Computed values

| Formula | Symmetry | System | Theory | Te–neighbour distance averaged over the 4 closest atoms [Å] | Se–neighbour distance averaged over the 4 closest atoms [Å] |
|---|---|---|---|---|---|
| monoclinic Fe₂TeSeS₂ | Pm | (2,2) superlattice | DFT (PBEsol) | 2.470 | 2.395 |